| crystal | space group | system | theory | remark | result | observed |
|---|---|---|---|---|---|---|
| V2HfTa2C5 | #71 | (010) surface plane, 6.6 Å thin film | DFT (r2SCAN) | doubtful: it includes the strain energy of another functional's geometry | surface energy σ 1.4 J m-2 | - |
| PAsO4 | #62 | 2D sheet, 2-layer slab | PBEsol+D3(BJ) | - | ionization energy 8.3 eV | - |
| Hf8AlGa3 | #89 | - | SevenNet-l3i5 (machine-learned potential) | - | Hill shear modulus 38.69 GPa; VRH-averaged elastic modulus E 104.9 GPa; maximum phonon frequency at Γ (simulation cell) 303.9 cm⁻¹; E_mix (ref. Hf2Ga and Hf2Al, both I4/mcm) -6.934 meV atom⁻¹; Poisson's ratio (Voigt–Reuss–Hill average) 0.355; longitudinal sound velocity vl (polycrystalline) 3.866 km/s | - |
| MgAl2S2Se2 | #109 | Cl_S, with 12.5% chlorine | DFT (PBE) | - | computed largest energy gap near the Fermi level 1.728 eV; computed ε(lowest unoccupied) − ε(highest occupied) 0.000 eV | - |
| RuNiAl2 | #123 | (110) surface plane, 10.5 Å thin film | DFT-LDA | doubtful: it includes the strain energy of another functional's geometry | surface energy σ 2.3 J m-2 | - |
| InAl2P3 | #44 | (010) surface plane, 12.0 Å thin film | HSE06@PBE | - | computed minimum vertical band gap 2.474 eV | - |
| Ru2CoCuAl2 | #65 | (100) surface plane, 6.2 Å thin film | DFT (r2SCAN) | - | DOS within ~0.2 eV of EF 0.771 states/eV per atom; spin polarisation in the vicinity of the Fermi level -17.17 %; maximum spin magnetic moment on a single atom 1.918 Bohr magnetons | - |
| Ge5Si7 | R3 | neutral Si vacancy (next to 1 Ge and 3 Si), 24-atom cell | DFT-LDA | doubtful: the moment doesn't fit the electron count, so bands are partly filled on this k-mesh | total magnetization of the cell 0.584 Bohr magnetons; maximum spin magnetic moment on a single atom 0.061 Bohr magnetons | - |
| Cd4ZnTe5 | #44 | (100) surface plane, 4.6 Å thin film | HSE06@PBE | - | computed minimum vertical band gap 2.685 eV | Cd0.8Zn0.2Te (alloy, F-43m): optical gap 1.57 eV (300 K, transmission cut-on energy, optical transmission) |
| hafnium silicate | #141 | - | DFT-LDA | - | mean clamped-ion dielectric constant 3.961 | HfSiO4 (phase not stated): electronic permittivity 3.8 |
| Sr6GaN5 | #193 | C_N (3-fold site), substitution level 1/10 | DFT (r2SCAN) | - | total magnetization of the cell 1 Bohr magnetons; maximum spin magnetic moment on a single atom 0.419 Bohr magnetons | - |
| CdHgSSe | #160 | - | DFT (PBEsol) | - | length of lattice vector a 4.235 angstrom; c lattice constant 20.71 angstrom; ρ 6.566 g cm⁻³; mean distance to the closest neighbouring atom 2.560 angstrom; min. internuclear distance 2.526 angstrom | - |
| beta-germanium nitride | #176 | (0001) surface plane, 4.6 Å thin film | HSE06@PBE | - | electron affinity χ 5.5 eV | - |
| LaNiBN | P4/nmm | (001) surface, 14.7 Å film | DFT (r2SCAN) | - | DOS within ~0.2 eV of EF 0.522 states/eV per atom | - |
| Ta4NbC5 | R-3m | Cl substituting for C (site 2 of 3), 1 in 20 | DFT (PBEsol) | - | length of lattice vector a 3.165 angstrom; c lattice constant 38.91 angstrom; ⟨d⟩ from the doped site to its 6 NNs 2.498 angstrom; volume change per atom 2.502 % | - |
| perovskite potassium tantalate | - | Ti_Ta, substitution level 1/8 | mBJ | - | total magnetization of the cell 1 Bohr magnetons; maximum spin magnetic moment on a single atom 0.131 Bohr magnetons | - |
| Sc2TiSiO7 | #8 | - | RPBE | doubtful: it includes the strain energy of another functional's geometry | heat of formation -3.1 eV atom⁻¹ | - |
| Ga2NP | #156 | V_Ga^0 (next to 4 N), 32-atom supercell | DFT (PBEsol) | doubtful: the moment doesn't fit the electron count, so bands are partly filled on this k-mesh | total magnetization of the cell 1.493 Bohr magnetons; maximum spin magnetic moment on a single atom 0.231 Bohr magnetons | - |
| Zr2PtZn | #99 | Al_Zn, with 25% aluminum | DFT (PBEsol) | - | length of lattice vector a 3.323 angstrom; c lattice constant 6.609 angstrom; ⟨d⟩ from the doped site to its 9 NNs 2.802 angstrom; volume change per atom 0.734 % | - |
| HfZrSi2 | #26 | - | DFT (r2SCAN) | - | DOS within ~0.2 eV of EF 0.212 states/eV per atom | - |
| Ti5Ga4 | #193 | Hf_Ti (14-fold site), with 10% hafnium | DFT (PBEsol) | - | length of lattice vector a 7.817 angstrom; c lattice constant 5.380 angstrom; ⟨d⟩ from the doped site to its 14 NNs 2.934 angstrom; volume change per atom 1.918 % | - |
| PbCdSSe | #160 | - | SevenNet-0 (machine-learned potential) | without LO-TO splitting | maximum zone-center phonon frequency (no LO-TO splitting) 197 cm⁻¹ | - |
| FeCoNi | #156 | (11-20) surface plane, 3.7 Å thin film | DFT (PBEsol) | - | magnetization M 1.7 μB per atom | - |
| CdZn2S2Se | I-4m2 | - | DFT-LDA | - | computed minimum vertical band gap 1.038 eV | - |